Computed values

ScPd3Cu2 (space group Cmmm) / r2SCAN / interband ε2 (3 eV) 13 / interband ε2 (5 eV) 6.7
tetragonal TaZrSb (space group I4/mmm) / r2SCAN / interband ε2 (0.5 eV) 39 / interband ε2 (0.75 eV) 29 / interband ε2 (1 eV) 34 / interband ε2 (1.25 eV) 28 / interband ε2 (1.5 eV) 23 / interband ε2 (2 eV) 25
MoRh2Cu (space group I4/mmm) / r2SCAN / interband ε2 (3 eV) 42 / interband ε2 (5 eV) 7.8
trigonal NiMo2TiP4 (space group P-3m1) / r2SCAN / interband ε2 (0.5 eV) 51 / interband ε2 (0.75 eV) 40 / interband ε2 (1 eV) 30 / interband ε2 (1.25 eV) 26 / interband ε2 (1.5 eV) 23 / interband ε2 (2 eV) 17